Calculated properties

Compound, Case, Method, Result
entrance-channel complex of the gas-phase Al(CH₃)₂Cl + CH₃OH → Al(CH₃O)(CH₃)Cl + CH₄ protolysis, S = 0, ωB97X-D3(BJ), distance between the Al and C atoms whose bond is broken in the reaction 1.95 Å; Mayer bond order of the Al–C bond broken in the reaction 1.07; distance between the H and O atoms whose bond is broken in the reaction 0.97 Å; Mayer bond order of the H–O bond broken in the reaction 0.93; Al–O separation for the bond created by the reaction 1.99 Å; Mayer bond order of the Al–O bond formed in the reaction 0.47
gas-phase AlH(CH₃)₂···AlCl₃ adduct formed prior to ligand exchange to AlH(CH₃)Cl and Al(CH₃)Cl₂, S = 0, ωB97X-D3(BJ), Al–C separation for the bond created by the reaction 3.97 Å; Mayer bond order of the Al–C bond formed in the reaction 0.00